First-principles data

With r2SCAN meta-GGA, we obtain for Li5Ti3O8 in C2 a mass density of 3.58 g cm⁻³, a decomposition energy ΔE_d (compound minus competing phases) of 12 meV atom⁻¹ and a cohesive energy per atom of 5.65 eV per atom.

With HSE06 hybrid DFT, we obtain for KBi(CO3)2 in C2/c, #15 a calculated E_g^dir of 5.96 eV, a calculated fundamental gap including spin–orbit effects of 4.81 eV, a mass density of 4.27 g cm⁻³ and a decomposition energy ΔE_d (compound minus competing phases) of -17 meV atom⁻¹.